Simulation summary

According to HSE06 with spin-orbit coupling, RhTaO4 (Cmmm) has a calculated band gap of 1.27 eV.